Within PBEsol, the (110) face of AgCuLa2 in No. 123 (13.1 Å thick film) is found to have an average DOS within approximately ±0.2 eV of the Fermi level of 1.075 states/eV per atom. Within r2SCAN, the (100) surface of YCo2Si2 in I4/mmm (7.7 Å film) is found to have a mean nearest-neighbour distance of 2.359 Å, a vertical distance between the film's topmost and bottommost nuclei of 6.032 Å and a minimum nearest-neighbour distance of 2.192 Å. Within PBEsol, a neutral O_{i} center in potassium difluorophosphate in No. 62 (relative to the pure elements, supercell of 24 atoms) is found to have an energy of formation of 1.69 eV. Within PBEsol, the (110) surface of AgCd in Pm-3m (9.4 Å film) is found to have a surface formation energy of 0.86 J/m2. CeGa6Pd in No. 123 was studied in HSE06, where its average DOS within approximately ±0.4 eV of the Fermi level equals 0.473 states/eV per atom. The (11-20) surface of YNi4Ga2Al in R-3m (6.0 Å film) was studied in PBEsol, where its surface formation energy equals 1.71 J/m2. Within r2SCAN, the (010) surface of NiAsS in Pca21 (16.8 Å film) is found to have a surface formation energy of 0.71 J/m2. Within PBEsol, a neutral Sn_{Bi} center in Bi2PdSn3Sr3 in No. 157 (27-atom simulation cell) is found to have an average DOS within approximately ±0.4 eV of the Fermi level of 0.465 states/eV per atom. Within PBEsol0, a neutral V_{Se} center (site 2 of 3) in Cd7Se5Te2 in No. 119 (28-atom simulation cell) (remark: doubtful: the cell's symmetry or starting geometry may have kept it from a lower structure) is found to have a computed widest band gap in the vicinity of the Fermi level of 1.759 eV and a computed energy gap between occupied and unoccupied states of 1.759 eV. A freestanding sheet of NiSSe was studied in r2SCAN, where its length of lattice vector a equals 3.451 Å. The (100) surface of CaPd2In7 in I4/mmm (9.2 Å film) was studied in HSE12 (remark: doubtful: it includes the strain energy of another functional's geometry), where its surface formation energy equals 0.80 J/m2. Hf5Te4 in I4/m was studied in AM05, where its average DOS within approximately ±0.4 eV of the Fermi level equals 0.582 states/eV per atom.